| formula | space group | functional | result |
|---|---|---|---|
| cubic Cu3Ge2Nb2O12 | Pn-3, no. 201 | r²SCAN+U, quasi-harmonic to first order | mean linear thermal expansivity α (r2SCAN+U, T = 300 K) 5.4 ×10⁻⁶ K⁻¹; mean linear thermal expansion coefficient from 300 to 1000 K calculated with r2SCAN+U 6.9 ×10⁻⁶ K⁻¹; mean Grüneisen coefficient at 300 K using Hubbard-corrected r2SCAN 1.26; (∂p/∂T)_V (300 K, r2SCAN+U) 3.74 MPa/K |
| triclinic Na5Fe6O12 | P-1, no. 2 | r²SCAN+U+rVV10 | volume per atom 11 Å³ per atom |